DFT results

cubic LiHfPdGa (space group F-43m) was studied in SOGGA, where its conduction-band effective mass equals 1.11 mₑ.
Within vdW-DF-cx, SrN3F (space group P21/m) is found to have a conduction-band effective mass of 1.49 mₑ.